With RPBE at r2SCAN's lattice, we obtain for N on Se's site in zinc-blende ZnSe (space group F-43m) (charge -1, Td symmetry) a mean N–Zn distance over 4 neighbors of the defect N atom in a 64-site cell with one k-point of 1.976 Å.